First-principles data

We ran vdW-DF3-opt2 on In₆Al₂Sb₅PAs₂ (Imm2) (remark: doubtful: it includes the strain energy of another functional's geometry) and found that its energy of mixing from In3AlP3As and In3AlSb3As in the Amm2 structure is 18.95 meV/atom.